Simulation summary

crystal & space group & case & functional & remark & result & expt. \\
\hline
Zr3S2Se4 & P3m1 & - & HSE06+D3(BJ) & - & theoretical minimum direct band gap 1.716 eV & - \\
monoclinic As2Te3 & - & - & HSE06+D3 & - & theoretical minimum direct band gap 0.817 eV & band gap = 1.0 eV (monoclinic, 0 K) \\
BaPtO3 & Cmcm & - & QSGW & - & theoretical E_gap 3.0 eV & - \\
C9H7As3 & P-1, triclinic & - & DD-PBE0 & - & theoretical E_gap 1.8 eV & - \\
RuMn & P4/mmm, tetragonal & - & LDA & - & density of states within about 0.4 eV of the Fermi energy 1.240 states/eV per atom; highest spin moment of any atom 1.055 Bohr magnetons & - \\
SnHgZn2S4 & I-42m, tetragonal & - & r²SCAN & - & harmonic mean of the directional hole effective masses 1.410 m0 & - \\
Ti2ZrMoSe8 & C2/m, monoclinic & ε_biax = +1.5% in the (100) plane & PBEsol+DMFT & - & theoretical E_gap 0.0 eV & - \\
TaPd7 & I4/mmm, tetragonal & ε_biax = -1.5% in the (110) plane & TM & - & density of states within about 0.2 eV of the Fermi energy 0.447 states/eV per atom & - \\
ordered InP0.6As0.4 & C2, monoclinic & - & SG4 & doubtful: the gap is so narrow that the bands may be inverted & harmonic mean of the directional hole effective masses 0.058 m0 & - \\
Au2CdPbS3Te & Cm, monoclinic & at the lattice parameters of Ag2CdPbS3Te & MVS & - & theoretical E_gap 0.0 eV & - \\
Li2GeS3 & Imm2, orthorhombic & - & PBEsol & - & heat of formation -0.9 eV per atom & - \\
ordered In0.75Al0.25P0.5Sb0.5 & Fmm2, orthorhombic & - & r²SCAN & - & length of lattice vector a 8.618 Å; cell length b 8.690 Å; c-axis lattice parameter 12.26 Å; density 4.899 g/cm^3; mean nearest-neighbour distance 2.547 Å & - \\